First-principles data

DFT-r2SCAN predicts that a substitutional chromium impurity at the zinc site in zincblende ZnS has a Cr site-projected magnetic moment inside the PAW augmentation sphere, defect charge 0 of 3.30 μ_B and a Cr site-projected magnetic moment inside the PAW augmentation sphere, defect charge -1 of 3.66 μ_B.